First-principles data

With r²SCAN shifted to the HSE06 gap+SOC, we obtain for KPb2LaSe4 (P2/m, No. 10) a principal index of refraction at λ = 589 nm with vibration direction 52° from c of 3.34, a b-axis refractive index at 589 nm of 3.46 and a refractive index at 589 nm in a direction 33° from the a axis of 3.83.
With r2SCAN, we obtain for Pt3Cu4 (R-3) a plasma frequency ωp of 4.63 eV, an rms Fermi velocity ⟨v_F²⟩^(1/2) of 4.07 ×10⁵ m/s, an electrical resistivity times electron MFP of 12.4 ×10⁻¹⁶ Ω m², a smallest principal plasma frequency of 4.55 eV, a largest intraband plasma frequency of 4.79 eV and a ρλ along the most favorable axis of 12.2 ×10⁻¹⁶ Ω m².
With r2SCAN, we obtain for Ag6Zn12Al (R-3, No. 148) an average Bader volume of Ag of 18.3 Å^3, an average Bader volume of Zn of 14.6 Å^3 and an average Bader volume of Al of 9.2 Å^3.
Calculations on Rh6Zn5Si (Immm) with r2SCAN yield a mean ε2 over 800–2500 nm (interband only, no Drude term) of 17.